{"compound": "Y4Rh3Pd", "space_group": "P4/mmm", "system": "neutral missing Pd atom, 32-atom simulation cell", "method": "r²SCAN+SOC", "mean density of states in a window of roughly ±0.4 eV centred on EF [states/eV per atom]": 0.498}
{"compound": "ScCo2ZnGe2", "space_group": "P-3m1", "method": "HSE06", "mean density of states in a window of roughly ±0.2 eV centred on EF [states/eV per atom]": 0.377}
{"compound": "NbNi4Al", "space_group": "F-43m", "method": "r²SCAN+rVV10", "calculated band gap [eV]": 0.0}
{"compound": "Ti2CoNi2Si10", "space_group": "R-3m", "system": "neutral Ti-on-Si antisite (next to 1 Ni, 3 Si and 3 Ti), 45-atom cell, from the pure elements", "method": "PET-OMat-S (machine-learned potential)", "defect formation enthalpy ΔHf [eV]": 1.3}
{"compound": "(100)-oriented In2AlNAs2 surface", "space_group": "I-4m2", "system": "7.9 Å thick film", "method": "HSE06", "calculated band gap [eV]": 0.5}
{"compound": "(110)-oriented Ru2Ni2Cu surface", "space_group": "I4/mmm", "system": "7.4 Å thick film", "method": "HSE06", "calculated band gap [eV]": 0.0}
{"compound": "NbPd2", "space_group": "Immm", "method": "HSE06", "mean density of states in a window of roughly ±0.4 eV centred on EF [states/eV per atom]": 0.496}
{"compound": "Li2NiO2", "system": "(0001)-oriented film, thickness: approx. 10 Å", "method": "LDA+U", "maximum site-projected spin moment [Bohr magnetons]": 1.734}
{"compound": "HfSnS2Te2", "space_group": "P-3m1", "system": "neutral interstitial H, 24-atom simulation cell", "method": "r²SCAN+D3(BJ)", "mean density of states in a window of roughly ±0.4 eV centred on EF [states/eV per atom]": 0.222}
{"compound": "In6P4SbAs", "space_group": "Pm", "method": "GFN1-xTB (tight binding)", "maximum phonon frequency at Γ (simulation cell) [cm-1]": 343.2}
{"compound": "ordered SnPtS3.5Te0.5", "space_group": "Cm", "method": "r²SCANh", "calculated max. energy gap near EF [eV]": 1.154, "calculated ε(lowest unoccupied) − ε(highest occupied) [eV]": 1.154}
{"compound": "(001)-oriented wolframite-type ferric vanadate surface", "system": "4.8 Å thick film", "method": "HISS", "remark": "not the ground state", "calculated band gap [eV]": 4.1, "experiment": "bulk FeVO4 (P-1): optical gap 2.1 eV"}
{"compound": "(010)-oriented Y3Au2Ge4 surface", "space_group": "C2/m", "system": "8.7 Å thick film", "method": "LDA", "remark": "doubtful: it includes the strain energy of another functional's geometry", "surface energy σ [J m⁻²]": 1.3}
{"compound": "(11-20)-oriented Si5C3 surface", "space_group": "P3m1", "system": "7.9 Å thick film", "method": "HSE03", "remark": "doubtful: it includes the strain energy of another functional's geometry", "surface energy σ [J m⁻²]": 1.4}
{"compound": "Ni5InSe", "space_group": "P4/mmm", "system": "I dopant on a Se site, substituted fraction x = 1/4", "method": "PBEsol", "mean density of states in a window of roughly ±0.4 eV centred on EF [states/eV per atom]": 0.653}
{"compound": "V15Co", "space_group": "Cmmm", "system": "neutral missing vanadium atom (site 2 of 7), Co-rich limit, 32-atom supercell", "method": "LDA", "remark": "doubtful: it includes the strain energy of another functional's geometry", "defect formation enthalpy ΔHf [eV]": 3.2}
{"compound": "ordered BaAg2Sn0.5Ge1.5", "space_group": "P-4m2", "system": "neutral missing Ag atom (site 3 of 3), vs. pure elements, 40 atoms/cell", "method": "PET-MAD-S 1.6 (machine-learned potential)", "defect formation enthalpy ΔHf [eV]": 0.3}
{"compound": "Pb4SnSe5", "space_group": "C2/m", "method": "HSE06", "shortest nearest-neighbor distance [Å]": 3.029}
{"compound": "Au5Ag", "space_group": "Amm2", "system": "neutral interstitial B, Ag-rich limit, 36-atom supercell", "method": "OFR2", "remark": "doubtful: it includes the strain energy of another functional's geometry", "defect formation enthalpy ΔHf [eV]": 1.1}
{"compound": "ScZrTi2P2", "space_group": "I4mm", "system": "neutral P vacancy (next to 4 Sc, 4 Ti and 1 Zr), 30-atom cell, from the pure elements", "method": "PET-MAD-S 1.6 (machine-learned potential)", "defect formation enthalpy ΔHf [eV]": 5.0}
{"compound": "CaLa2HfO6", "space_group": "P21/c", "system": "Ag substituting for Ca, 1 in 4", "method": "HSE06", "calculated max. energy gap near EF [eV]": 3.361, "calculated ε(lowest unoccupied) − ε(highest occupied) [eV]": 1.561, "total spin magnetic moment of the cell [Bohr magnetons]": 1, "maximum site-projected spin moment [Bohr magnetons]": 0.511}
{"compound": "Ba3Pb5", "space_group": "Cmcm", "system": "As dopant on a Pb site (11-fold site), substituted fraction x = 1/20", "method": "r²SCAN", "ΔE_sub [eV]": -0.4}
{"compound": "LiH2N", "system": "Ni dopant on a Li site in a sheet, 25% Ni substitution", "method": "HSE06", "remark": "doubtful", "electron affinity [eV]": 1.5}
{"compound": "BaPt2InSn", "space_group": "P21/m", "system": "(010) surface, 9.3 Å film", "method": "r²SCAN", "mean density of states in a window of roughly ±0.2 eV centred on EF [states/eV per atom]": 0.497}
{"compound": "Li2RaSiS4", "space_group": "I-42m", "method": "r²SCAN", "a-axis length [Å]": 6.649, "c-axis lattice parameter [Å]": 8.285, "mass per unit volume [g cm⁻³]": 3.593, "average nearest-neighbor distance [Å]": 2.378, "shortest nearest-neighbor distance [Å]": 2.133}
{"compound": "PbCd2ZnSe4", "space_group": "Cm", "system": "(010) surface, 8.5 Å film", "method": "HSE06", "calculated smallest valence-to-conduction band gap at the same k-point [eV]": 2.157}
{"compound": "(110)-oriented ordered Hg0.5Zn0.5Te surface", "space_group": "I-42d", "system": "8.9 Å thick film", "method": "PBEsol", "ionisation energy [eV]": 5.0}
{"compound": "(100)-oriented CaTiN2 surface", "space_group": "Pmmn", "system": "7.2 Å thick film", "method": "HISS", "remark": "doubtful: it includes the strain energy of another functional's geometry", "surface energy σ [J m⁻²]": 1.4}
{"compound": "Ni6In2N", "space_group": "Fm-3m", "method": "PBEsol+DMFT", "highest long-lived on-site d-electron moment in the paramagnetic (PM) phase [Bohr magnetons]": 0.069, "largest instantaneous d-shell magnetic moment [Bohr magnetons]": 1.024}
{"compound": "K4InBr4Cl", "space_group": "I4/m", "method": "PET-OMAD-S (machine-learned potential)", "elastic-constant Debye temperature TD [K]": 158.7}
{"compound": "(11-20)-oriented Y4PtZn2Al surface", "space_group": "R-3m", "system": "7.5 Å thick film", "method": "HSE06", "work function Φ [eV]": 3.6}
{"compound": "CuAlF6", "space_group": "R-3", "system": "(11-20) surface, 4.8 Å film", "method": "PBEsol", "maximum site-projected spin moment [Bohr magnetons]": 0.000}